First-principles data

rhombohedral ZnTiS3O12 in R3c / r²SCAN / average Zn Bader charge 1.54 e / average Ti Bader charge 2.45 e / average S Bader charge 4.14 e / average O Bader charge -1.37 e
tetragonal HgCu2Ba3O6 in P4/mmm / r²SCAN / valence-band hole effective mass within the ab plane 0.33 m₀
antiferroelectric NH4H2PO4 / r2SCAN+rVV10 / E_form -1.28 eV per atom [expt.: NH4H2PO4 (I-42d): formation enthalpy -1.2481 eV/atom (single crystal, 298.15 K, relative to white phosphorus)]
orthorhombic Ti2CaO5 in Pbam / r²SCAN / electron DOS mass m_de 3.7 m₀ / effective density of states at the conduction band edge at 300 K 1.8e+20 per cm³ / spacing of the two lowest CBs 0.00 eV / effective mass of a hole (m*_h) 2.7 m₀ / m*_DOS,h 8.4 m₀ / hole effective density of states (Nv) at 300 K 6.1e+20 per cm³
tetragonal GaNi6Si in P4/mmm / r²SCAN / unscreened Drude plasma energy 2.69 eV / minimum Drude plasma frequency over polarization directions 2.57 eV / first (lowest) plasmon energy 19.08 eV / localized surface plasmon resonance quality factor −ε_1/ε_2 at 633 nm 0.51 / solar absorptivity of the opaque material 32 % / luminous transmittance of a 10 nm thick film 18 %
orthorhombic Au2BaTe2 in Pnma / r2SCAN+rVV10 / formation energy relative to the convex hull 52 meV atom⁻¹ / cohesion energy 3.80 eV per atom / mass density 9.06 g/cm^3 / formation energy E_f calculated with spin–orbit coupling (SOC) -0.812 eV per atom
tetragonal Rb2AsI5 in I4mm / r2SCAN+rVV10 / Rb-site V_zz -0.60 ×10²¹ V/m² / η of the EFG at Rb 0.70 / Rb quadrupolar coupling magnitude 1.94 MHz / Rb NQR frequency ν_NQR (highest line) 1.04 MHz / As-site V_zz -5.24 ×10²¹ V/m² / η of the EFG at As 0.00
orthorhombic UY2CeO8 in Pmmm / r2SCAN shifted to the HSE06 gap / n_∞ 2.32 / high-frequency relative permittivity 5.36 / refractive index n (λ = 589 nm) 2.43 / long-wavelength Δn 0.079 / Δn(589 nm) 0.110 / Abbe number (ν_d) 14
triclinic C14H22Cl4N4 in P-1 / r2SCAN+rVV10 / average Bader volume of C 9.8 Å³ / average Bader volume of H 4.9 Å³ / average Bader volume of N 12.2 Å³ / average Bader volume of Cl 36.1 Å³
KLuCoO3 in Cmcm / r2SCAN+U / magnetic moment 0.00 μB/atom
monoclinic PtIrP in P2_1/c / r²SCAN / absorptive part of the interband relative permittivity at 3 eV 19 / absorptive part of the interband relative permittivity at 5 eV 9.2
tetragonal Ir4Ca2GeSi3 in P-4m2 / r²SCAN / DOS at the Fermi level 0.43 per eV per atom
orthorhombic PtCoFeTa in Pmmm / r²SCAN / magnetic moment 0.48 μB/atom
orthorhombic Ga4HfSc in Immm / r²SCAN / stiffness matrix element C11 185 GPa / stiffness matrix element C12 88.3 GPa / stiffness matrix element C13 66.8 GPa / stiffness matrix element C22 122 GPa / stiffness matrix element C23 87.2 GPa / stiffness matrix element C33 184 GPa
orthorhombic Sc2SiAs in Cmcm / r²SCAN / bulk resistivity times mean free path along the axis where the product is largest 44.2 ×10⁻¹⁶ Ω m²
tetragonal Zn2EuGe2 in I4/mmm / r2SCAN+U / average europium spin moment with its induced spin polarisation included 7.06 μB
KCoCl3 in P63/mmc / r2SCAN+U / Co quadrupolar coupling magnitude 87.8 MHz / Co NQR frequency ν_NQR (highest line) 18.8 MHz / Cl-site V_zz -7.49 ×10²¹ V/m² / η of the EFG at Cl 0.35 / Cl quadrupolar coupling magnitude 14.8 MHz / Cl NQR frequency ν_NQR (highest line) 7.54 MHz
orthorhombic CuHoBaTe3 in Cmcm / r2SCAN+rVV10 shifted to the HSE06 gap (remark: 4f levels left out) / calculated absorption onset energy minus bandgap 0.77 eV / optical absorption edge at 10 μm⁻¹ (direct transitions only) 2.95 eV / optical absorption coefficient for vertical transitions at a wavelength of 589 nm 2.6 per μm / theoretical maximum power conversion efficiency of a 0.5 μm thick solar cell from direct absorption 15.6 %
NbPd9Sn2 in P4/mmm / r²SCAN / absorption cross section per unit volume of a small sphere in water from 400 to 700 nm 12 μm²/μm³ / absorption cross section per unit volume of a small sphere in water from 700 to 1350 nm 2.7 μm²/μm³
tetragonal SnAgBaNaSe4 in I-4 / r2SCAN+rVV10 / energy separation ΔE to the next valence band 1.06 eV
hexagonal CuYSb in P-6m2 / r²SCAN / V/N 22.1 Å^3/atom
Rb2AlHF4 in P4/mmm / HSE06 / calculated smallest valence-to-conduction band separation at the same k-point 7.26 eV / calculated band gap in the presence of spin-orbit coupling 6.57 eV
RaSr2Bi2 in P-3m1 / r2SCAN+rVV10 / energy separation ΔE to the next valence band 0.15 eV
tetragonal InBiF4 in I4_1/amd / r2SCAN shifted to the HSE06 gap with spin–orbit coupling / calculated absorption onset energy minus bandgap 0.25 eV / optical absorption edge at 10 μm⁻¹ (direct transitions only) 2.90 eV / optical absorption coefficient for vertical transitions at a wavelength of 589 nm 0.00 per μm / theoretical maximum power conversion efficiency of a 0.5 μm thick solar cell from direct absorption 11.0 %
hexagonal CoTi6Te2 in P-62m / r²SCAN / wavelength of the reflectance dip 540 nm / reflectance at the dip minimum 48 %
tetragonal MnMoLaSi2 in I-4m2 / r²SCAN / absorption cross section per unit volume of a small sphere in water from 400 to 700 nm 14 μm²/μm³ / absorption cross section per unit volume of a small sphere in water from 700 to 1350 nm 4.6 μm²/μm³
trigonal Cr2InCs3Cl9 in P-3m1 / r2SCAN+U+rVV10 / NN Cr–Cl separation 2.48 angstrom / NN In–Cl separation 2.69 angstrom / NN Cs–Cl separation 3.60 angstrom
orthorhombic RhTbSb in Pnma / r²SCAN / PDOS(E_F) of terbium 5d orbitals per eV per atom of Tb 0.44 / PDOS(E_F) of rhodium 4d orbitals per eV per atom of Rh 0.54 / PDOS(E_F) of antimony 5s orbitals per eV per atom of Sb 0.022 / PDOS(E_F) of antimony 5p orbitals per eV per atom of Sb 0.32
rhombohedral Ga7Au2Ca3 in R-3m / r²SCAN / occupation n_5d per Au atom 9.6 / centre of gravity of the occupied Au 5d states with respect to the Fermi energy -5.21 eV / occupation n_4s per Ga atom 1.2 / centre of gravity of the occupied Ga 4s states with respect to the Fermi energy -6.36 eV / occupation n_4p per Ga atom 2.5 / centre of gravity of the occupied Ga 4p states with respect to the Fermi energy -3.35 eV
tetragonal Zn2AuRh in P4/mmm / r²SCAN / absorptive part of the interband relative permittivity at 3 eV 14 / absorptive part of the interband relative permittivity at 5 eV 6.5
monoclinic VPtTe4 in C2/m / r2SCAN+rVV10 / average Bader volume of Pt 19.9 Å³ / average Bader volume of V 11.9 Å³ / average Bader volume of Te 32.4 Å³
orthorhombic Au5Pd6V in Cmmm / r²SCAN / V/N 15.9 Å^3/atom